Relaxed structures from a DFT study of Cr on Ge's site in Ge4SeS3 (P-1)

They can include metastable forms and reference structures, such as a clean host or a free molecule. Learned potentials proposed many of the starting structures, and made any amorphous part.

A periodic cell (CrGe31S24Se8, charge -1, atomic moments summing to 3.9 μB), relaxed in r2SCAN+rVV10 with forces of up to 0.24 eV/Å left:
64
Lattice="2.3529 -11.3034 -0.0003 -11.5463 -0.0593 -0.0006 -3.515 2.8268 -10.6645" pbc="T T T"
Cr -1.165 -8.548 -9.425
Ge -6.857 -7.43 -9.393
Ge -10.442 -4.564 -9.384
Ge -2.176 -1.961 -9.377
Ge -8.091 -1.742 -9.404
Ge -5.763 1.031 -9.363
Ge -4.506 -4.69 -9.333
Ge -11.436 1.059 -9.295
S -3.509 -7.904 -9.158
S -9.22 -7.834 -9.052
S -6.918 -5.014 -9.068
S -12.76 -4.839 -9.124
S -4.567 -2.276 -9.074
S -10.426 -2.138 -9.042
S -8.18 0.641 -9.035
S -13.794 0.664 -8.988
Se -0.581 -7.713 -6.981
S -3.962 -5.071 -7.001
S -9.81 -4.984 -7.021
S -5.158 0.615 -7.009
Se -6.343 -7.791 -6.903
Se -7.506 -2.145 -6.935
Se -1.78 -2.055 -6.871
S -10.953 0.681 -6.932
Ge -3.791 -7.485 -6.808
Ge -1.568 -4.642 -6.788
Ge -9.669 -7.378 -6.684
Ge -7.443 -4.665 -6.719
Ge -4.983 -1.777 -6.717
Ge -10.823 -1.721 -6.651
Ge -8.575 1.008 -6.662
Ge -2.787 1.092 -6.602
Ge -9.93 -9.467 -3.969
Ge -4.156 -9.483 -3.96
Ge -1.923 -6.714 -3.975
Ge -5.315 -3.842 -3.968
Ge -8.85 -1.101 -3.971
Ge -3.11 -1.06 -3.963
Ge -7.684 -6.742 -3.946
Ge -11.119 -3.82 -3.922
Se -12.152 -0.68 -3.788
Se -5.177 -6.359 -3.714
Se -10.964 -6.341 -3.7
S -8.73 -3.497 -3.65
Se -6.347 -0.706 -3.727
S -7.549 -9.137 -3.615
S -1.791 -9.113 -3.639
S -2.947 -3.467 -3.644
S -4.652 -9.153 -1.572
S 1.148 -9.101 -1.585
S -8.084 -6.298 -1.571
S -2.312 -6.284 -1.585
S -5.801 -3.497 -1.588
S -9.232 -0.68 -1.602
S -3.456 -0.644 -1.582
S -0.035 -3.431 -1.532
Ge -1.22 -9.521 -1.261
Ge -8.194 -3.873 -1.284
Ge -2.435 -3.86 -1.271
Ge -11.608 -1.078 -1.271
Ge -7.028 -9.563 -1.25
Ge -10.452 -6.753 -1.215
Ge -4.682 -6.73 -1.213
Ge -5.84 -1.074 -1.23

A periodic cell (CrGe31S24Se8, charge +1, atomic moments summing to 2.6 μB), relaxed in r2SCAN+rVV10:
64
Lattice="2.3529 -11.3034 -0.0003 -11.5463 -0.0593 -0.0006 -3.515 2.8268 -10.6645" pbc="T T T"
Ge -7.005 -7.288 -9.589
Ge -2.42 -1.636 -9.574
Ge -4.522 -4.611 -9.447
Ge -8.021 -1.788 -9.421
Ge -11.601 1.119 -9.356
Ge -10.169 -4.697 -9.313
Ge -5.614 0.945 -9.312
S -3.016 -7.96 -9.11
Cr -12.147 -7.804 -9.066
S -12.464 -5.412 -9.101
S -6.926 -4.952 -9.087
S -10.394 -2.258 -9.094
S -4.695 -2.193 -9.096
S -8.044 0.641 -9.087
S -9.578 -7.793 -8.994
S -14.007 0.933 -9.009
Se -6.324 -7.771 -7.144
S -3.902 -5.077 -7.112
Se -1.789 -2.13 -7.121
S -10.983 0.648 -7.056
S -9.707 -5.024 -6.924
Se -7.534 -2.145 -6.919
S -5.175 0.582 -6.928
Ge -3.767 -7.47 -6.839
Ge -1.553 -4.684 -6.813
Ge -10.845 -1.766 -6.77
Ge -8.598 1.032 -6.767
Ge -7.334 -4.659 -6.665
Ge -5.02 -1.822 -6.67
Se -0.573 -7.781 -6.647
Ge -2.825 0.958 -6.57
Ge -9.589 -7.402 -6.549
Ge -5.318 -3.88 -3.967
Ge -8.847 -1.145 -4.016
Ge -3.11 -1.113 -3.966
Ge -9.971 -9.51 -3.947
Ge -4.182 -9.524 -3.945
Ge -7.71 -6.742 -3.919
Ge -11.096 -3.867 -3.939
Ge -1.979 -6.698 -3.847
Se -5.187 -6.405 -3.758
Se -12.15 -0.741 -3.768
S -7.595 -9.145 -3.658
S -8.72 -3.541 -3.651
S -2.944 -3.504 -3.667
Se -6.347 -0.746 -3.74
S -1.832 -9.117 -3.56
Se -10.988 -6.38 -3.628
S -4.716 -9.171 -1.569
S 1.108 -9.137 -1.574
S -5.79 -3.539 -1.59
S -0.051 -3.423 -1.555
S -9.266 -0.699 -1.647
S -3.475 -0.693 -1.595
S -8.076 -6.364 -1.547
S -2.339 -6.302 -1.508
Ge -7.087 -9.595 -1.339
Ge -1.242 -9.611 -1.25
Ge -8.178 -3.923 -1.294
Ge -2.455 -3.853 -1.283
Ge -11.644 -1.069 -1.311
Ge -5.867 -1.131 -1.257
Ge -10.435 -6.796 -1.185
Ge -4.746 -6.728 -1.24

A periodic cell (CrGe31S24Se8, charge +1, net moment 3 μB), relaxed in HSE06:
64
Lattice="2.3529 -11.3034 -0.0003 -11.5463 -0.0593 -0.0006 -3.515 2.8268 -10.6645" pbc="T T T"
Cr -1.365 -7.145 -10.014
Ge -6.79 -7.438 -9.411
Ge -10.318 -4.618 -9.421
Ge -4.534 -4.584 -9.35
Ge -8.009 -1.789 -9.397
Ge -2.219 -1.788 -9.38
Ge -5.703 1.063 -9.418
Ge -11.373 0.948 -9.323
S -3.489 -7.809 -9.205
S -12.728 -4.971 -9.222
S -9.123 -7.924 -9.115
S -6.905 -5.016 -9.062
S -10.383 -2.218 -9.085
S -4.609 -2.174 -9.061
S -13.782 0.553 -9.132
S -8.071 0.626 -9.086
Se -0.623 -7.717 -7.613
S -9.799 -5.047 -7.089
S -5.16 0.688 -7.086
S -3.973 -5.013 -7.026
S -10.881 0.581 -6.976
Se -6.292 -7.824 -6.936
Ge -9.773 -7.444 -6.861
Se -7.515 -2.158 -6.912
Se -1.739 -2.125 -6.912
Ge -2.809 1.173 -6.877
Ge -3.761 -7.407 -6.795
Ge -1.599 -4.684 -6.798
Ge -7.422 -4.701 -6.722
Ge -10.763 -1.823 -6.72
Ge -4.995 -1.713 -6.718
Ge -8.505 0.96 -6.721
Ge -5.307 -3.852 -3.954
Ge -8.803 -1.174 -4.016
Ge -4.193 -9.495 -3.881
Ge -7.704 -6.788 -3.894
Ge -1.962 -6.697 -3.862
Ge -11.092 -3.868 -3.887
Ge -3.065 -1.068 -3.932
Ge -9.871 -9.541 -3.834
Se -5.19 -6.389 -3.715
Se -6.318 -0.722 -3.709
Se -10.986 -6.4 -3.639
S -8.712 -3.556 -3.624
S -2.939 -3.461 -3.621
Se -12.098 -0.73 -3.564
S -7.539 -9.187 -3.46
S -1.836 -9.086 -3.545
S -5.774 -3.535 -1.589
S -9.159 -0.767 -1.605
S -3.492 -0.658 -1.579
S -4.725 -9.167 -1.485
S -8.071 -6.327 -1.549
S -2.361 -6.254 -1.527
S -0.04 -3.393 -1.485
S 1.134 -9.127 -1.433
Ge -8.155 -3.912 -1.268
Ge -2.468 -3.828 -1.256
Ge -7.014 -9.732 -1.187
Ge -1.313 -9.572 -1.187
Ge -4.743 -6.699 -1.211
Ge -11.475 -1.1 -1.156
Ge -5.845 -1.129 -1.22
Ge -10.431 -6.707 -1.137

A periodic cell (CrGe31S24Se8, net moment 4 μB), relaxed in HSE06:
64
Lattice="2.3529 -11.3034 -0.0003 -11.5463 -0.0593 -0.0006 -3.515 2.8268 -10.6645" pbc="T T T"
Cr -1.499 -7.041 -9.81
Ge -6.818 -7.467 -9.39
Ge -10.293 -4.583 -9.396
Ge -8.006 -1.798 -9.378
Ge -2.211 -1.763 -9.385
Ge -5.737 1.021 -9.397
Ge -4.5 -4.622 -9.347
Ge -11.429 0.98 -9.337
S -3.644 -7.943 -9.155
S -12.638 -4.8 -9.153
S -9.182 -7.904 -9.1
S -6.875 -5.038 -9.06
S -10.356 -2.19 -9.065
S -4.593 -2.215 -9.064
S -13.827 0.596 -9.117
S -8.102 0.59 -9.069
Se -0.691 -7.675 -7.44
S -9.759 -5.044 -7.059
S -5.164 0.636 -7.061
S -3.927 -5.063 -7.042
S -10.919 0.601 -6.983
Se -6.368 -7.827 -6.904
Se -7.493 -2.179 -6.904
Se -1.754 -2.073 -6.903
Ge -3.811 -7.476 -6.788
Ge -9.792 -7.44 -6.818
Ge -1.554 -4.638 -6.783
Ge -2.831 1.179 -6.833
Ge -7.388 -4.719 -6.716
Ge -10.785 -1.787 -6.704
Ge -4.972 -1.754 -6.716
Ge -8.554 0.96 -6.71
Ge -5.302 -3.873 -3.966
Ge -8.811 -1.173 -4.007
Ge -3.059 -1.084 -3.959
Ge -4.152 -9.516 -3.918
Ge -7.69 -6.811 -3.927
Ge -1.936 -6.732 -3.909
Ge -11.077 -3.912 -3.933
Ge -9.863 -9.567 -3.817
Se -10.961 -6.444 -3.681
Se -5.177 -6.408 -3.73
S -8.702 -3.566 -3.654
S -2.936 -3.483 -3.651
Se -12.085 -0.77 -3.653
Se -6.312 -0.746 -3.739
S -1.791 -9.119 -3.588
S -7.521 -9.204 -3.527
S -8.067 -6.337 -1.576
S -2.326 -6.292 -1.568
S -5.774 -3.542 -1.607
S -0.02 -3.485 -1.552
S -9.16 -0.779 -1.624
S -3.481 -0.671 -1.598
S -4.645 -9.189 -1.54
S 1.136 -9.133 -1.386
Ge -8.161 -3.92 -1.299
Ge -2.434 -3.87 -1.29
Ge -6.973 -9.705 -1.211
Ge -1.303 -9.583 -1.216
Ge -10.428 -6.717 -1.172
Ge -4.7 -6.745 -1.229
Ge -11.513 -1.166 -1.197
Ge -5.843 -1.133 -1.25

A periodic cell (CrGe31S24Se8, charge -1, net moment 5 μB), relaxed in HSE06:
64
Lattice="2.3529 -11.3034 -0.0003 -11.5463 -0.0593 -0.0006 -3.515 2.8268 -10.6645" pbc="T T T"
Cr -1.421 -7.124 -10.026
Ge -6.791 -7.479 -9.377
Ge -10.367 -4.586 -9.379
Ge -13.738 -1.862 -9.373
Ge -8.033 -1.785 -9.379
Ge -5.755 1.086 -9.384
Ge -4.485 -4.641 -9.332
Ge -11.432 0.987 -9.333
S -9.157 -7.899 -9.08
S -3.643 -7.891 -9.127
S -6.871 -5.046 -9.058
S -12.703 -4.826 -9.125
S -10.386 -2.175 -9.051
S -4.585 -2.226 -9.063
S -13.816 0.561 -9.107
S -8.128 0.604 -9.058
Se -0.627 -7.739 -7.493
S -9.779 -5.045 -7.052
S -5.167 0.646 -7.059
S -3.944 -5.059 -7.021
S -10.934 0.612 -6.968
Se -6.362 -7.827 -6.886
Se -7.501 -2.178 -6.91
Se -1.756 -2.086 -6.881
Ge -9.79 -7.452 -6.785
Ge -3.798 -7.475 -6.788
Ge -1.56 -4.664 -6.785
Ge -2.811 1.155 -6.811
Ge -7.411 -4.721 -6.722
Ge -10.797 -1.779 -6.685
Ge -4.98 -1.742 -6.725
Ge -8.565 0.963 -6.696
Ge -8.841 -1.139 -3.956
Ge -3.052 -1.088 -3.951
Ge -9.871 -9.557 -3.897
Ge -4.136 -9.507 -3.934
Ge -7.682 -6.815 -3.928
Ge -1.921 -6.736 -3.944
Ge -11.092 -3.895 -3.914
Ge -5.294 -3.875 -3.947
S -1.76 -9.131 -3.659
Se -10.944 -6.439 -3.72
Se -5.165 -6.408 -3.716
Se -6.33 -0.739 -3.731
S -8.715 -3.536 -3.636
S -2.931 -3.487 -3.631
Se -12.092 -0.767 -3.631
S -7.534 -9.195 -3.51
S -4.572 -9.203 -1.566
S -8.077 -6.327 -1.575
S -2.298 -6.314 -1.583
S -5.785 -3.533 -1.595
S -9.183 -0.751 -1.575
S -3.492 -0.654 -1.591
S 1.131 -9.121 -1.512
S -0.007 -3.526 -1.549
Ge -1.3 -9.551 -1.277
Ge -8.174 -3.914 -1.287
Ge -2.394 -3.897 -1.276
Ge -4.66 -6.792 -1.226
Ge -10.444 -6.716 -1.209
Ge -5.849 -1.113 -1.245
Ge -6.996 -9.674 -1.146
Ge -11.537 -1.123 -1.126

A periodic cell (CrGe31S24Se8, charge -2, net moment 4 μB), relaxed in HSE06:
64
Lattice="2.3529 -11.3034 -0.0003 -11.5463 -0.0593 -0.0006 -3.515 2.8268 -10.6645" pbc="T T T"
Cr -1.491 -7.043 -10.071
Ge -6.795 -7.485 -9.401
Ge -10.349 -4.578 -9.409
Ge -4.484 -4.648 -9.354
Ge -13.721 -1.867 -9.385
Ge -8.036 -1.786 -9.408
Ge -5.75 1.073 -9.439
Ge -11.398 0.967 -9.345
S -9.163 -7.907 -9.114
S -3.651 -7.885 -9.148
S -6.869 -5.053 -9.057
S -12.709 -4.8 -9.138
S -4.568 -2.233 -9.069
S -13.79 0.564 -9.124
S -8.129 0.604 -9.07
S -10.393 -2.167 -9.05
Se -0.659 -7.707 -7.602
S -9.773 -5.053 -7.059
S -5.151 0.641 -7.088
S -3.944 -5.064 -7.035
S -10.917 0.608 -6.966
Se -6.36 -7.835 -6.898
Se -7.498 -2.177 -6.922
Se -1.746 -2.08 -6.881
Ge -2.811 1.186 -6.859
Ge -9.817 -7.456 -6.834
Ge -3.799 -7.479 -6.797
Ge -1.563 -4.662 -6.791
Ge -7.412 -4.72 -6.717
Ge -10.783 -1.781 -6.684
Ge -4.975 -1.741 -6.725
Ge -8.548 0.953 -6.704
Ge -1.886 -6.767 -3.971
Ge -4.07 -9.499 -3.923
Ge -7.701 -6.872 -3.859
Ge -11.12 -3.898 -3.887
Ge -5.28 -3.893 -3.906
Ge -8.871 -1.1 -3.883
Ge -3.003 -1.078 -3.873
Ge -9.928 -9.538 -3.849
Se -10.914 -6.464 -3.814
Se -6.334 -0.75 -3.754
S -1.663 -9.158 -3.74
Se -5.171 -6.439 -3.713
S -8.722 -3.508 -3.653
S -2.913 -3.49 -3.611
Se -12.064 -0.718 -3.491
S -7.615 -9.231 -3.377
S -4.358 -9.25 -1.61
S -2.257 -6.366 -1.615
S -8.141 -6.295 -1.557
S 0.053 -3.716 -1.577
S -5.81 -3.519 -1.583
S -3.528 -0.626 -1.56
S 1.028 -9.033 -1.49
S -9.12 -0.785 -1.484
Ge -1.431 -9.487 -1.331
Ge -4.599 -6.929 -1.252
Ge 0.986 -6.536 -1.28
Ge -2.275 -3.953 -1.284
Ge -8.212 -3.885 -1.315
Ge -5.883 -1.087 -1.269
Ge -7.247 -9.813 -0.968
Ge -11.44 -0.856 -0.944

A periodic cell (CrGe31S24Se8, charge +4), relaxed in HSE06:
64
Lattice="2.3529 -11.3034 -0.0003 -11.5463 -0.0593 -0.0006 -3.515 2.8268 -10.6645" pbc="T T T"
Ge -6.832 -7.159 -9.88
Ge -2.398 -1.609 -9.658
Ge -4.472 -4.535 -9.532
Ge -7.963 -1.78 -9.404
Ge -11.659 1.116 -9.441
Ge -10.103 -4.707 -9.311
Ge -5.564 0.868 -9.309
S -2.864 -8.031 -9.11
S -9.847 -7.801 -9.124
S -6.828 -4.898 -9.145
S -10.283 -2.295 -9.065
S -4.611 -2.169 -9.058
S -7.984 0.59 -9.093
S -12.368 -5.519 -9.011
S -14.023 0.827 -8.996
Cr -12.148 -7.814 -8.807
Se -6.316 -7.776 -7.311
S -3.868 -5.08 -7.215
Se -1.693 -2.168 -7.247
S -10.98 0.658 -7.149
S -9.602 -5.058 -6.969
Se -7.437 -2.214 -6.959
Ge -3.811 -7.454 -6.918
S -5.151 0.511 -6.916
Ge -9.576 -7.415 -6.771
Ge -1.543 -4.687 -6.81
Ge -10.794 -1.721 -6.755
Ge -8.608 1.05 -6.783
Ge -7.212 -4.736 -6.718
Se -0.612 -7.823 -6.565
Ge -4.962 -1.865 -6.646
Ge -2.829 0.835 -6.564
Ge -7.695 -6.768 -3.973
Ge -11.114 -3.878 -3.953
Ge -5.343 -3.863 -4.005
Ge -8.896 -1.104 -3.971
Ge -3.114 -1.096 -3.965
Ge -9.967 -9.487 -3.934
Ge -4.151 -9.49 -3.907
Ge -1.96 -6.687 -3.821
Se -12.172 -0.735 -3.778
S -7.58 -9.15 -3.686
Se -5.199 -6.36 -3.72
Se -6.385 -0.717 -3.701
Se -10.989 -6.378 -3.582
S -8.77 -3.496 -3.561
S -3.017 -3.461 -3.591
S -1.809 -9.101 -3.486
S -5.864 -3.511 -1.654
S -8.072 -6.346 -1.594
S -0.124 -3.421 -1.605
S -9.332 -0.666 -1.636
S -3.507 -0.699 -1.628
S 1.128 -9.154 -1.528
S -4.694 -9.138 -1.542
S -2.347 -6.259 -1.5
Ge -7.106 -9.544 -1.349
Ge -8.18 -3.952 -1.28
Ge -5.898 -1.129 -1.266
Ge -0.16 -1.012 -1.326
Ge -1.199 -9.64 -1.249
Ge -10.39 -6.808 -1.181
Ge -4.729 -6.702 -1.2
Ge -2.464 -3.86 -1.241

A periodic cell (CrGe31S24Se8, charge +4, net moment 2 μB), relaxed in HSE06:
64
Lattice="2.3529 -11.3034 -0.0003 -11.5463 -0.0593 -0.0006 -3.515 2.8268 -10.6645" pbc="T T T"
Ge -6.809 -7.161 -9.904
Ge -2.381 -1.627 -9.642
Ge -4.453 -4.545 -9.515
Ge -11.635 1.142 -9.46
Ge -7.989 -1.8 -9.419
Ge -10.118 -4.731 -9.326
Ge -5.611 0.891 -9.321
S -3.03 -8.035 -9.118
Cr -12.147 -7.849 -9.058
S -9.687 -7.817 -9.081
S -12.393 -5.444 -9.098
S -6.8 -4.921 -9.14
S -10.292 -2.306 -9.072
S -4.602 -2.187 -9.076
S -8.011 0.561 -9.094
S -13.998 0.813 -9.038
Se -6.293 -7.819 -7.383
S -3.845 -5.117 -7.224
Se -1.681 -2.194 -7.246
S -10.967 0.624 -7.17
S -9.633 -5.091 -6.983
Se -7.437 -2.237 -6.984
Ge -3.82 -7.487 -6.932
Ge -1.506 -4.729 -6.873
S -5.162 0.536 -6.943
Ge -10.784 -1.752 -6.765
Ge -8.618 1.032 -6.794
Ge -9.575 -7.493 -6.667
Ge -7.268 -4.768 -6.707
Ge -4.961 -1.845 -6.661
Se -0.584 -7.838 -6.642
Ge -2.819 0.899 -6.597
Ge -5.335 -3.847 -3.976
Ge -8.888 -1.102 -3.968
Ge -3.128 -1.077 -3.953
Ge -9.962 -9.478 -3.935
Ge -4.146 -9.477 -3.895
Ge -7.713 -6.729 -3.932
Ge -1.947 -6.692 -3.854
Ge -11.12 -3.871 -3.934
Se -12.174 -0.726 -3.766
S -7.585 -9.122 -3.657
Se -5.206 -6.347 -3.673
Se -6.379 -0.708 -3.675
S -3.013 -3.447 -3.567
S -1.805 -9.098 -3.459
Se -10.981 -6.373 -3.531
S -8.776 -3.489 -3.535
S -5.876 -3.491 -1.614
S -0.131 -3.392 -1.581
S -9.323 -0.654 -1.642
S -3.518 -0.679 -1.59
S -4.705 -9.112 -1.529
S 1.124 -9.136 -1.518
S -8.078 -6.324 -1.539
S -2.346 -6.255 -1.523
Ge -7.106 -9.542 -1.321
Ge -11.699 -1.048 -1.316
Ge -1.192 -9.635 -1.228
Ge -4.712 -6.677 -1.178
Ge -8.197 -3.928 -1.241
Ge -2.47 -3.863 -1.219
Ge -5.904 -1.114 -1.241
Ge -10.384 -6.802 -1.126

A periodic cell (CrGe31S24Se8, charge +2), relaxed in HSE06:
64
Lattice="2.3529 -11.3034 -0.0003 -11.5463 -0.0593 -0.0006 -3.515 2.8268 -10.6645" pbc="T T T"
Cr -1.521 -7.058 -9.917
Ge -10.319 -4.593 -9.457
Ge -6.771 -7.419 -9.409
Ge -4.565 -4.556 -9.386
Ge -8.015 -1.793 -9.404
Ge -2.236 -1.81 -9.375
Ge -5.724 1.033 -9.442
S -12.804 -4.98 -9.278
Ge -11.347 0.931 -9.316
S -3.498 -7.751 -9.223
S -9.091 -7.924 -9.11
S -6.92 -4.999 -9.059
S -10.397 -2.215 -9.076
S -4.632 -2.158 -9.059
S -13.765 0.514 -9.125
S -8.076 0.638 -9.082
Se -0.607 -7.717 -7.839
S -9.819 -5.034 -7.106
S -5.179 0.708 -7.092
S -3.996 -4.975 -7.016
S -10.875 0.577 -6.957
Se -6.268 -7.819 -6.914
Ge -9.774 -7.406 -6.885
Ge -1.63 -4.679 -6.864
Se -7.535 -2.143 -6.908
Se -1.74 -2.138 -6.886
Ge -2.847 1.174 -6.906
Ge -3.78 -7.339 -6.823
Ge -7.435 -4.679 -6.712
Ge -10.752 -1.832 -6.701
Ge -5.018 -1.705 -6.705
Ge -8.494 0.942 -6.707
Ge -8.83 -1.153 -3.977
Ge -4.166 -9.505 -3.878
Ge -7.682 -6.81 -3.89
Ge -1.919 -6.717 -3.863
Ge -11.096 -3.881 -3.875
Ge -5.312 -3.848 -3.941
Ge -3.051 -1.084 -3.919
Ge -9.815 -9.587 -3.803
Se -5.179 -6.388 -3.722
Se -6.328 -0.722 -3.713
S -1.791 -9.106 -3.555
Se -10.955 -6.426 -3.633
S -8.729 -3.543 -3.623
S -2.945 -3.471 -3.613
Se -12.082 -0.768 -3.525
S -7.501 -9.202 -3.447
S -5.791 -3.531 -1.584
S -9.158 -0.76 -1.563
S -3.505 -0.668 -1.576
S -4.68 -9.175 -1.495
S -8.058 -6.326 -1.546
S -2.345 -6.268 -1.542
S -0.038 -3.403 -1.486
S 1.198 -9.174 -1.355
Ge -8.168 -3.902 -1.272
Ge -2.45 -3.841 -1.263
Ge -1.302 -9.595 -1.228
Ge -4.721 -6.722 -1.226
Ge -5.869 -1.127 -1.226
Ge -6.992 -9.718 -1.146
Ge -10.397 -6.736 -1.146
Ge -11.473 -1.096 -1.096

A periodic cell (CrGe31S24Se8, charge +2, net moment 2 μB), relaxed in HSE06:
64
Lattice="2.3529 -11.3034 -0.0003 -11.5463 -0.0593 -0.0006 -3.515 2.8268 -10.6645" pbc="T T T"
Cr -1.357 -7.147 -10.013
Ge -6.782 -7.446 -9.415
Ge -10.305 -4.615 -9.425
Ge -4.52 -4.586 -9.351
Ge -8.024 -1.772 -9.429
Ge -2.236 -1.774 -9.413
Ge -5.718 1.063 -9.432
Ge -11.397 0.951 -9.335
S -3.49 -7.81 -9.207
S -12.694 -4.984 -9.195
S -9.121 -7.925 -9.124
S -10.367 -2.229 -9.051
S -4.592 -2.189 -9.05
S -13.8 0.541 -9.135
S -8.08 0.624 -9.08
S -6.876 -5.022 -9.05
Se -0.624 -7.726 -7.601
S -9.777 -5.054 -7.103
S -5.17 0.672 -7.092
S -3.95 -5.033 -7.046
Se -7.488 -2.177 -6.969
Se -1.719 -2.157 -6.968
S -10.894 0.576 -6.984
Se -6.293 -7.836 -6.939
Ge -9.765 -7.454 -6.868
Ge -2.826 1.163 -6.863
Ge -3.757 -7.432 -6.798
Ge -1.58 -4.711 -6.783
Ge -7.41 -4.707 -6.715
Ge -10.762 -1.813 -6.689
Ge -4.991 -1.712 -6.697
Ge -8.521 0.951 -6.703
Ge -5.312 -3.846 -3.967
Ge -8.824 -1.147 -3.996
Ge -4.181 -9.491 -3.89
Ge -7.692 -6.791 -3.917
Ge -1.953 -6.708 -3.886
Ge -11.1 -3.859 -3.896
Ge -3.08 -1.049 -3.909
Ge -9.855 -9.529 -3.843
Se -5.192 -6.371 -3.675
Se -6.333 -0.718 -3.714
S -1.822 -9.085 -3.556
Se -10.993 -6.381 -3.605
S -8.731 -3.533 -3.608
S -2.955 -3.445 -3.593
Se -12.107 -0.718 -3.568
S -7.522 -9.186 -3.466
S -8.079 -6.318 -1.559
S -5.811 -3.523 -1.61
S -9.169 -0.766 -1.595
S -3.509 -0.652 -1.564
S -4.711 -9.162 -1.482
S -2.365 -6.25 -1.545
S -0.069 -3.384 -1.505
S 1.148 -9.112 -1.424
Ge -8.171 -3.919 -1.269
Ge -7.005 -9.721 -1.187
Ge -1.31 -9.563 -1.186
Ge -4.723 -6.711 -1.176
Ge -2.469 -3.841 -1.241
Ge -11.491 -1.088 -1.163
Ge -5.871 -1.117 -1.226
Ge -10.419 -6.708 -1.116

A periodic cell (CrGe31S24Se8, charge +4, net moment 4 μB), relaxed in HSE06:
64
Lattice="2.3529 -11.3034 -0.0003 -11.5463 -0.0593 -0.0006 -3.515 2.8268 -10.6645" pbc="T T T"
Cr -1.298 -7.263 -10.053
Ge -6.778 -7.447 -9.473
Ge -4.56 -4.521 -9.465
Ge -2.368 -1.748 -9.524
Ge -10.165 -4.675 -9.419
Ge -7.976 -1.806 -9.428
Ge -11.36 0.918 -9.432
Ge -5.69 1.007 -9.425
S -12.585 -5.089 -9.264
S -9.086 -7.957 -9.195
S -3.441 -7.876 -9.22
S -13.788 0.513 -9.223
S -6.857 -5.034 -9.129
S -10.3 -2.292 -9.055
S -4.651 -2.16 -9.105
S -8.046 0.586 -9.065
Se -0.542 -7.798 -7.618
S -3.957 -5.048 -7.224
Se -1.709 -2.193 -7.178
S -9.703 -5.122 -7.088
S -10.891 0.536 -7.101
S -5.138 0.651 -7.085
Se -6.264 -7.858 -7.041
Se -7.471 -2.205 -6.959
Ge -9.684 -7.524 -6.893
Ge -3.729 -7.441 -6.86
Ge -1.592 -4.738 -6.897
Ge -2.788 1.093 -6.883
Ge -7.338 -4.743 -6.72
Ge -10.767 -1.845 -6.742
Ge -4.98 -1.735 -6.68
Ge -8.531 0.93 -6.732
Ge -5.379 -3.826 -3.971
Ge -8.827 -1.175 -4.002
Ge -4.165 -9.458 -3.86
Ge -7.772 -6.779 -3.883
Ge -3.136 -1.003 -3.919
Ge -9.913 -9.47 -3.825
Ge -1.906 -6.703 -3.775
Ge -11.119 -3.884 -3.808
Se -5.266 -6.358 -3.693
S -3.017 -3.411 -3.649
Se -12.158 -0.675 -3.608
Se -6.347 -0.693 -3.644
S -7.57 -9.175 -3.499
S -8.745 -3.55 -3.518
S -1.827 -9.059 -3.37
Se -11.037 -6.331 -3.155
S -5.829 -3.512 -1.572
S -9.208 -0.761 -1.635
S -4.766 -9.149 -1.513
S -8.042 -6.351 -1.465
S -2.477 -6.181 -1.526
S -0.148 -3.317 -1.494
S -3.499 -0.653 -1.528
S 1.151 -9.117 -1.337
Ge -2.577 -3.754 -1.289
Ge -7.038 -9.724 -1.231
Ge -4.809 -6.69 -1.202
Ge -8.162 -3.944 -1.211
Ge -5.85 -1.115 -1.188
Ge -11.532 -1.05 -1.22
Ge -1.287 -9.596 -1.055
Ge -10.252 -6.804 -0.741

A periodic cell (CrGe31S24Se8, charge +2, net moment 4 μB), relaxed in HSE06:
64
Lattice="2.3529 -11.3034 -0.0003 -11.5463 -0.0593 -0.0006 -3.515 2.8268 -10.6645" pbc="T T T"
Cr -1.359 -7.153 -10.023
Ge -6.765 -7.47 -9.407
Ge -10.29 -4.627 -9.433
Ge -8.013 -1.789 -9.438
Ge -2.213 -1.797 -9.4
Ge -5.713 1.05 -9.443
Ge -4.498 -4.609 -9.349
Ge -11.373 0.928 -9.346
S -3.494 -7.823 -9.213
S -12.682 -4.977 -9.206
S -9.107 -7.947 -9.125
S -10.352 -2.24 -9.06
S -13.781 0.523 -9.135
S -8.07 0.605 -9.086
S -6.857 -5.044 -9.049
S -4.571 -2.208 -9.048
Se -0.615 -7.739 -7.61
S -9.763 -5.074 -7.119
S -5.16 0.658 -7.111
S -3.932 -5.05 -7.041
Se -7.479 -2.188 -6.979
Se -1.701 -2.165 -6.951
S -10.879 0.555 -6.993
Se -6.282 -7.849 -6.929
Ge -9.758 -7.471 -6.874
Ge -2.816 1.153 -6.872
Ge -3.742 -7.449 -6.803
Ge -1.56 -4.723 -6.797
Ge -7.395 -4.722 -6.72
Ge -10.744 -1.833 -6.697
Ge -4.977 -1.726 -6.703
Ge -8.506 0.938 -6.712
Ge -5.324 -3.856 -3.966
Ge -8.836 -1.153 -3.994
Ge -4.191 -9.487 -3.883
Ge -7.707 -6.799 -3.913
Ge -1.973 -6.707 -3.884
Ge -11.121 -3.869 -3.898
Ge -3.095 -1.054 -3.911
Ge -9.867 -9.54 -3.82
Se -5.204 -6.381 -3.676
Se -6.346 -0.719 -3.71
Se -11.006 -6.394 -3.614
S -8.75 -3.537 -3.606
S -2.969 -3.449 -3.582
Se -12.122 -0.736 -3.572
S -7.53 -9.19 -3.464
S -1.831 -9.086 -3.545
S -8.092 -6.325 -1.563
S -5.822 -3.53 -1.612
S -9.185 -0.773 -1.596
S -3.519 -0.659 -1.566
S -4.726 -9.174 -1.48
S -2.373 -6.256 -1.541
S -0.073 -3.388 -1.507
S 1.13 -9.114 -1.419
Ge -8.181 -3.926 -1.27
Ge -7.019 -9.726 -1.186
Ge -1.326 -9.568 -1.177
Ge -4.736 -6.718 -1.181
Ge -2.472 -3.846 -1.238
Ge -11.51 -1.095 -1.164
Ge -5.879 -1.126 -1.226
Ge -10.438 -6.708 -1.122
